Computed values

With r2SCAN+D3(BJ), we obtain for monoclinic carbon tetrabromide in C2/c a lattice constant a of 21.02 Å, a lattice constant b of 11.87 Å, a lattice constant c of 20.70 Å, a density of 3.667 g/cm³, a mean distance to the nearest neighbour of 1.944 Å and a β of the conventional cell of 111.5 °. Experiment gives CBr4 (C2/c) a density of 3.42 g/cm³. Calculations on rhombohedral Ba6MoO12W in R-3 (-2% biaxial strain parallel to (10-10)) with PET-MAD-S 1.6 (machine-learned potential) yield a volume of 18.0 Å³ per atom.